First-principles data

the gas-phase dissociative ionization e⁻ + Ti(NH3) → Ti + NH3⁺ + 2 e⁻
functional: r2SCAN-D4//ωB97X-D3(BJ)
remark: not checked against measurements; a ground state's spin is unsure
0 K thermochemical threshold energy: 10.89 eV

Br⁻ formation from gaseous PO2Br by electron-induced ion-pair dissociation, leaving PO2⁺
functional: CCSD(T)//ωB97X-D3(BJ)
remark: not checked against measurements
0 K thermochemical threshold energy: 10.21 eV

the gas-phase dissociative electron attachment e⁻ + Si(CF3)Cl2 → SiCl2⁻ + CF3
functional: ωB97M-V//ωB97X-D3(BJ)
remark: not checked against measurements
0 K thermochemical threshold energy: 0.54 eV

gas-phase DI process e⁻ + FeH(CO) → 2e⁻ + FeH⁺ + CO
functional: PBE0-D3(BJ)//ωB97X-D3(BJ)
remark: not checked against measurements
0 K thermochemical threshold energy: 9.07 eV

gas-phase dissociative attachment (e + SnCl4(OH2) → Cl + SnCl3(OH2)⁻, anion made up of weakly associated fragments)
functional: B2GP-PLYP-D3(BJ)//ωB97X-D3(BJ)
remark: not checked against measurements
0 K thermochemical threshold energy: -0.78 eV

gas-phase dissociative electron attachment e⁻ + MoO2Cl2(NMe3) → MoO2Cl(NMe3) + Cl⁻
functional: B2GP-PLYP-D3(BJ)//ωB97X-D3(BJ)
remark: not checked against measurements
0 K thermochemical threshold energy: 0.02 eV

the gas-phase dissociative electron attachment e⁻ + AsCl2(NHMe) → AsCl(NHMe) + Cl⁻
functional: r2SCAN-D4//ωB97X-D3(BJ)
remark: not checked against measurements
0 K thermochemical threshold energy: -0.24 eV

dissociative electron attachment to gas-phase GeH3Br yielding H⁻ and GeH2Br
functional: ωB97M-V//ωB97X-D3(BJ)
remark: not checked against measurements
0 K thermochemical threshold energy: 2.69 eV